DFT results

crystal, space group, method, calculated energy gap [eV]
Ba₃FeO₅, Pnma, HSE, 1.81